DFT results

When MnFeTe2 (P-3m1) (-1% biaxial strain in the (0001) plane) is calculated with PBE, the electronic DOS in a window of about ±0.2 eV centered on the Fermi energy is 0.631 states/eV per atom, the spin polarization near E_F is -2.63 % and the maximum local spin moment is 3.281 μ_B.

We ran PW91 on Ni2Ge (P63/mmc) (on the lattice of Ni2Si) and found that its electronic DOS in a window of about ±0.2 eV centered on the Fermi energy is 0.576 states/eV per atom and its maximum local spin moment is 0.000 μ_B.

When Ge2HfSi2Ta (C2, no. 5) is calculated with WC, the electronic DOS in a window of about ±0.2 eV centered on the Fermi energy is 0.285 states/eV per atom.

We ran LAK on WNbAlC (P-3m1) and found that its electronic DOS in a window of about ±0.2 eV centered on the Fermi energy is 0.362 states/eV per atom.

When BrNNaTi (R3m, no. 160) (+3% (0001) biaxial strain) is calculated with AM05 (remark: doubtful), the electronic DOS in a window of about ±0.2 eV centered on the Fermi energy is 0.380 states/eV per atom and the spin polarization near E_F is 90.37 %.

We ran PBEsol on Zr2Nb3N5 (R-3m) (on the lattice of Ru2Nb3N5) and found that its electronic DOS in a window of about ±0.2 eV centered on the Fermi energy is 0.386 states/eV per atom.

When NbS2Se2W (P3m1, no. 156) (+3% equibiaxial strain in (0001), other strain components zero) is calculated with PBE+D3(BJ), the electronic DOS in a window of about ±0.2 eV centered on the Fermi energy is 0.496 states/eV per atom, the strain energy is 23.78 meV atom⁻¹ and the avg. in-plane stress (+ = tension) is 6.448 GPa.

We ran PBEsol on ZrWSe2Te2 (P2/m) and found that its electronic DOS in a window of about ±0.2 eV centered on the Fermi energy is 0.557 states/eV per atom.

We ran WC on orthorhombic PtSi (Pnma, no. 62) (+2% (001) biaxial strain) and found that its electronic DOS in a window of about ±0.2 eV centered on the Fermi energy is 0.229 states/eV per atom.

When TiCr3Al2C2 (P3m1) (+2.25% shear strain between [1-100] and [11-20]) is calculated with PBEsol, the electronic DOS in a window of about ±0.2 eV centered on the Fermi energy is 0.600 states/eV per atom, the strain energy is 2.513 meV atom⁻¹ and the shearing stress (τ) is 3.119 GPa.

We ran WC on MnRh (P4/mmm, no. 123) (remark: not the ground state) and found that its electronic DOS in a window of about ±0.2 eV centered on the Fermi energy is 1.003 states/eV per atom, its mean carrier speed at the Fermi energy is 4.912 10⁵ m/s, its spin polarization near E_F is 24.71 % and its maximum local spin moment is 1.212 μ_B. Experimentally, it has an ordered moment of 2.3 μB (tetragonal CuAu (L1_0) type, for Mn, 77 K, neutron diffraction).

When Zr5Te2Se2 (C2/m) (+2% biaxial strain in the (100) plane, other dimensions held) is calculated with PBE, the electronic DOS in a window of about ±0.2 eV centered on the Fermi energy is 0.636 states/eV per atom, the strain energy is 9.055 meV atom⁻¹ and the avg. in-plane stress (+ = tension) is 2.841 GPa.

We ran WC on CoFe (R-3m) and found that its electronic DOS in a window of about ±0.2 eV centered on the Fermi energy is 1.508 states/eV per atom, its mean carrier speed at the Fermi energy is 2.626 10⁵ m/s, its spin polarization near E_F is -1.22 % and its maximum local spin moment is 2.119 μ_B. When Fe0.5Co0.5 (alloy) is measured, the ordered moment is 2.9 μB (for Fe, neutron diffraction).

When AsPRu4 (P4mm, no. 99) is calculated with WC, the electronic DOS in a window of about ±0.2 eV centered on the Fermi energy is 1.123 states/eV per atom.

When B2 AlCo (Pm-3m, no. 221) (+4.5% strain applied along the [111] axis) is calculated with PBE, the electronic DOS in a window of about ±0.2 eV centered on the Fermi energy is 0.438 states/eV per atom, the mean carrier speed at the Fermi energy is 3.056 10⁵ m/s, the strain energy is 21.51 meV atom⁻¹ and the tension-positive uniaxial stress is 12.23 GPa.

When MnP-type AsFe (Pnma, no. 62) is calculated with PBEsol (remark: doubtful), the electronic DOS in a window of about ±0.2 eV centered on the Fermi energy is 0.343 states/eV per atom.

We ran r2SCAN on A15 Cr3Ir and found that its electronic DOS in a window of about ±0.2 eV centered on the Fermi energy is 1.431 states/eV per atom.

When TiNb3Li4 (Im-3m) (-1% biaxial strain in the (111) plane) is calculated with LDA, the electronic DOS in a window of about ±0.2 eV centered on the Fermi energy is 0.526 states/eV per atom, the strain energy is 1.847 meV atom⁻¹ and the avg. in-plane stress (+ = tension) is -1.861 GPa.

We ran LDA on layered perovskite MoO4Sr2 (I4/mmm, no. 139) and found that its electronic DOS in a window of about ±0.2 eV centered on the Fermi energy is 0.356 states/eV per atom.

When HfN2SSe (I-4m2, no. 119) is calculated with PBE, the electronic DOS in a window of about ±0.2 eV centered on the Fermi energy is 0.650 states/eV per atom.

When Ge3NiY (Cmmm, no. 65) is calculated with PBE (remark: doubtful), the electronic DOS in a window of about ±0.2 eV centered on the Fermi energy is 0.294 states/eV per atom.

When AuCu (Pm-3m, no. 221) is calculated with LDA, the electronic DOS in a window of about ±0.2 eV centered on the Fermi energy is 0.322 states/eV per atom.

We ran optB86b-vdW on NbScSe4 (P-6m2, no. 187) (-2.4% (0001) biaxial strain) and found that its electronic DOS in a window of about ±0.2 eV centered on the Fermi energy is 0.935 states/eV per atom.

We ran LDA on HfCr2N3 (I4/mmm) and found that its electronic DOS in a window of about ±0.2 eV centered on the Fermi energy is 0.484 states/eV per atom, its spin polarization near E_F is 40.84 % and its maximum local spin moment is 2.582 μ_B.

When CoCuPt (F-43m, no. 216) is calculated with PBEsol, the electronic DOS in a window of about ±0.2 eV centered on the Fermi energy is 1.156 states/eV per atom, the mean carrier speed at the Fermi energy is 2.345 10⁵ m/s, the spin polarization near E_F is -73.20 % and the maximum local spin moment is 1.960 μ_B.

When Fe2PdMn (P3m1) is calculated with rVV10 (remark: not the ground state; doubtful: the cell isn't fully relaxed), the electronic DOS in a window of about ±0.2 eV centered on the Fermi energy is 1.348 states/eV per atom, the mean carrier speed at the Fermi energy is 2.331 10⁵ m/s, the spin polarization near E_F is -19.62 % and the maximum local spin moment is 2.386 μ_B.

When Nb2CAs MAX phase (P63/mmc) (-1.5% biaxial strain in the (0001) plane) is calculated with TPSS, the electronic DOS in a window of about ±0.2 eV centered on the Fermi energy is 0.376 states/eV per atom.

When Co3GeHf3Si2 (P-6, no. 174) ([11-20], [0001] shear strain component = +4.5%) is calculated with PBEsol, the electronic DOS in a window of about ±0.2 eV centered on the Fermi energy is 0.676 states/eV per atom, the maximum local spin moment is 0.001 μ_B, the strain energy is 11.92 meV atom⁻¹, the shearing stress (τ) is 5.958 GPa and the spin polarization near E_F is 0.27 %.

When NiSi2Ti (P4/mmm, no. 123) (+3% strain applied along the [001] axis) is calculated with WC, the electronic DOS in a window of about ±0.2 eV centered on the Fermi energy is 0.503 states/eV per atom.

When AuInSi (I4mm, no. 107) is calculated with rev-vdW-DF2, the electronic DOS in a window of about ±0.2 eV centered on the Fermi energy is 0.459 states/eV per atom and the mean carrier speed at the Fermi energy is 9.463 10⁵ m/s.

When Hf3O2Zr3 (C2, no. 5) (+2% (001) biaxial strain) is calculated with PBE, the electronic DOS in a window of about ±0.2 eV centered on the Fermi energy is 0.645 states/eV per atom, the strain energy is 11.36 meV atom⁻¹ and the avg. in-plane stress (+ = tension) is 4.997 GPa.

When GeNi4Sn (P-6m2, no. 187) is calculated with r2SCAN, the electronic DOS in a window of about ±0.2 eV centered on the Fermi energy is 0.593 states/eV per atom.